Computed values

crystal; case; functional; remark; result
gas-phase dissociative ionization e⁻ + NiCp → Ni⁺ + Cp + 2 e⁻; -; B2GP-PLYP-D3(BJ)//ωB97X-D3(BJ); not checked against measurements; minimum energy thermochemically required for the reaction at 0 K 10.54 eV
2H-aluminum nitride; (Si_Al–v_Al) defect complex, charge-state-specific ground-state geometry; hybrid DFT (HSE06); not checked against measurements; "relaxation volume ΔV_rel of the 0 charge state 0.5 Å³; slope of the defect formation energy versus biaxial strain in the (001) plane (tensile positive) for charge state 0 -18 meV/%; lowest slope of formation energy vs. tensile strain among defect orientations, uniaxial stress along [100], charge 0 -32 meV/%; strain derivative of the defect formation energy for uniaxial stress along [100] (tensile strain positive), charge state 0, maximum over defect orientations 13 meV/%"
low-density a-InGaZnO4 (ρ = 5.53 g/cm³); "In atom (bonded to 5 O; 2.87 Å from the defect) at an O vacancy holding one H (charge -1; as H on metal; the missing O was bonded to 2 In and 1 Ga; nearest metals In at 1.4 Å, In at 2.1 Å, Ga at 2.7 Å, Ga at 3.2 Å and Zn at 3.2 Å)"; DFT (r2SCAN); "such values missed their lab check, which had only other elements; a learned potential made the glass; it may ionize in a larger cell; metals trap two of the electrons, and in HSE06 such forms are almost never as stable as charge +1"; "quadrupole coupling constant C_Q of ¹¹⁵In -86 MHz; η (EFG) 0.76"
TS1 of SiH2(GeH3)-GeH3 + H2O (Si–Ge scission, H3PO4-assisted, aqueous, SiGe cluster model); "3 further explicit waters, etchant at 1 mol/L, direct path with no adduct; at this point: Si-O forms and Si-Ge breaks"; ωB97M-V/SMD//B3LYP-D4; -; "Wiberg bond index (WBI) for the Si-Ge bond to the departing group 0.06; intrinsic atomic orbital partial charge on the central silicon atom 0.81 e; IAO-derived partial atomic charge on the Ge being displaced -0.39 e; Wiberg bond order (WBO) of the forming silicon–oxygen bond 0.60"
α-cristobalite SiO2(101) with 4.9 single silanols per nm²; "surface O atom (bonded to H and Si, and to Mg of the adsorbate; 0.1 Å below the adsorbate-free surface's top heavy atom) beside the adsorbed product of the step Mg-O-H* + Hf(NMe2)4 → Mg-O-Hf(NMe2)3* + HNMe2 (earlier: MgCp2 binds at O-H and loses Cp as CpH, then H2O replaces the grafted group's Cp with OH, releasing CpH), coverage 0.61 per nm²"; PBEsol ΔSCF on r2SCAN+rVV10 geometries; "its lab check passed, but had no case like this; the product may have lower forms"; "O 1s binding energy (referenced to the vacuum level of the adsorbate-free surface, calibrated to one measured line) 539.46 eV; O 1s binding energy shift relative to the substrate peak 1.52 eV"
a-Si2N2O surface with 1.7 NH2 nm⁻², 3.4 OH nm⁻² and 3.4 NH nm⁻²; MoOCl4 adsorbed, at a gas pressure of 10 Pa, in a 1.18 nm² simulation cell; transition-state theory on HSE06-D3(BJ)//r2SCAN+rVV10; "not checked against measurements; one patch of a glass that a learned potential made; the slab has a lower form"; base-10 logarithm of the equilibrium fractional coverage of the intact adsorbate at 250 °C, without reactions -2.0
amorphous HfO2 with 6.7 OH per nm²; reaction O-H* + Ru(EtCp)(NC4H4) → O-Ru(EtCp)* + pyrrole (Ru(EtCp)(NC4H4) = (ethylcyclopentadienyl)(pyrrolyl)ruthenium), 1.19 nm² cell; optB88-vdW//r2SCAN+rVV10; "not checked against measurements; one patch of a glass that a learned potential made"; "reaction energy before product desorption, relative to the separated reactants -0.47 eV; ΔE_rxn (separated reactants → separated products) 0.24 eV; annealed-surface reaction energy, separated reactants to separated products 0.16 eV; E_des of the gaseous product 0.70 eV"
gaseous OsH⁻; triplet, anion of: osmium monohydride; r2SCAN-D4//ωB97X-D3(BJ); a ground state's spin is unsure; electronic energy of the quintet relative to the triplet 0.14 eV
bare (0001) face of ruthenium; "(cyclopentadienyl)tris(dimethylamido)hafnium adsorbed on a full inhibitor layer of trimethoxy(propyl)silane (bound by Si(nPr)(OMe)3 → SiC6H15O3* + ½ H2; 1.9 per nm²), less one molecule per cell,, at a gas pressure of 10 Pa, in a 1.57 nm² simulation cell"; transition-state theory on r2SCAN+rVV10; "not checked against measurements; with estimated vibrations"; base-10 logarithm of the equilibrium fractional coverage of the intact adsorbate at 250 °C, without reactions -0.1
W(110) bearing 8.0 terrace F per nm²; etch step *WO2 + *F → WO2F(g) (the W is an adatom, and takes F from the terrace), 1.13 nm^2 surface supercell; RPBE//r2SCAN+rVV10; "not checked against measurements; the open-shell product is less sure"; "ΔE_rxn (to separated products) 2.51 eV; desorption energy of the volatile product 2.58 eV; E_des (from the most stable adsorbed form found) 3.08 eV"
1T-SnSe2 (monolayer, free-standing), defect: Al adatom; -; rev-vdW-DF2; "depends on the cell's size; not checked against measurements"; binding energy of the free neutral atom to the sheet (positive if bound) 4.31 eV
gas-phase dissociative ionization e⁻ + BCl3(NHMe2) → BCl3⁺ + HNMe2 + 2 e⁻; -; B2GP-PLYP-D3(BJ)//ωB97X-D3(BJ); not checked against measurements; minimum energy thermochemically required for the reaction at 0 K 12.76 eV
clean (100) surface of NiO; etch step ClF3(g) → ClF2 (on 2 Ni) + F (on 1 Ni) (ClF3 breaking its Cl-F bond), 1.38 nm^2 surface supercell; RPBE//r2SCAN+rVV10; "not checked against measurements; no Hubbard U"; energy of reaction, separated reactants to product -2.98 eV
a-InGaZnO (In:Ga:Zn = 4:2:3); "O atom (neighbours In at 2.05 Å (which has 5 O), In at 2.06 Å (5 O), In at 2.14 Å (5 O); 2.54 Å from the defect) at an O vacancy holding one H (charge -1; as H on metal; the missing O was bonded to 3 In and 1 Zn; nearest metals In at 1.9 Å, In at 2.2 Å, In at 2.2 Å, In at 2.4 Å and Zn at 2.9 Å)"; HSE06 on r2SCAN geometries; "such values missed their lab check; a learned potential made the glass; it may ionize in a larger cell; metals trap two of the electrons, and in HSE06 such forms are almost never as stable as charge +1"; "oxygen-17 quadrupolar coupling C_Q 3.23 MHz; η (EFG) 0.31"
hexagonal cadmium selenide; W_i defect, dopant-favourable growth limit, μ_W − μ_W(elemental) = 0 eV; r2SCAN+rVV10 with HSE06 band edges; "a lower state may be missing; an unsure finite-size correction; not checked against measurements"; "formation energy in the +5 charge state with the Fermi level at the valence band maximum 2.59 eV; formation energy in the +4 charge state with the Fermi level at the valence band maximum 2.15 eV; formation energy in the +3 charge state with the Fermi level at the valence band maximum 1.65 eV; formation energy with the Fermi level at midgap 4.02 eV"
a-InGaZnO (In:Ga:Zn = 1:3:2); "Zn atom (bonded to 4 O; 2.75 Å from the defect) at interstitial H (charge +1; as a hydroxyl; nearest metals Ga at 2.3 Å, Zn at 2.4 Å, Zn at 2.7 Å, Zn at 2.7 Å and Ga at 3.2 Å)"; LAK on r2SCAN geometries; "such values missed their lab check; a learned potential made the glass"; ⁶⁷Zn quadrupole coupling C_Q (eQV_zz/h) 46.1 MHz